| Compound | Theory | Remark | Result |
|---|---|---|---|
| melt-quenched amorphous Ge₂Sb₂TeSe₄ | r2SCAN+rVV10 | a learned potential made the glass | constant-volume specific heat (harmonic approximation, 500 K) 0.266 J/(g K); constant-volume specific heat (harmonic approximation, 600 K) 0.267 J/(g K) |
| a-FeSiB (atomic ratio Fe:Si:B = 81:5:14) | r²SCAN | a learned potential made the glass | constant-volume specific heat (harmonic approximation, 100 K) 0.236 J/(g K); constant-volume specific heat (harmonic approximation, 150 K) 0.335 J/(g K); constant-volume specific heat (harmonic approximation, 200 K) 0.393 J/(g K); constant-volume specific heat (harmonic approximation, 250 K) 0.428 J/(g K); constant-volume specific heat (harmonic approximation, 300 K) 0.451 J/(g K); constant-volume specific heat (harmonic approximation, 400 K) 0.477 J/(g K) |
| melt-quenched amorphous Si–Mg–O–N (29.7 at.% Si, 7.9 at.% Mg, 52.4 at.% O and 10 at.% N) | r2SCAN+rVV10 | a learned potential made the glass | constant-volume specific heat (harmonic approximation, 100 K) 0.249 J/(g K); constant-volume specific heat (harmonic approximation, 150 K) 0.409 J/(g K); constant-volume specific heat (harmonic approximation, 200 K) 0.545 J/(g K); constant-volume specific heat (harmonic approximation, 250 K) 0.658 J/(g K); constant-volume specific heat (harmonic approximation, 300 K) 0.753 J/(g K); constant-volume specific heat (harmonic approximation, 400 K) 0.894 J/(g K) |
| melt-quenched amorphous Zr–Al–O–N (32.9 at.% Zr, 3.7 at.% Al, 47.6 at.% O and 15.9 at.% N) | r2SCAN+rVV10 | a learned potential made the glass | constant-volume specific heat (harmonic approximation, 100 K) 0.172 J/(g K); constant-volume specific heat (harmonic approximation, 150 K) 0.274 J/(g K); constant-volume specific heat (harmonic approximation, 200 K) 0.354 J/(g K); constant-volume specific heat (harmonic approximation, 250 K) 0.414 J/(g K); constant-volume specific heat (harmonic approximation, 300 K) 0.457 J/(g K); constant-volume specific heat (harmonic approximation, 400 K) 0.512 J/(g K) |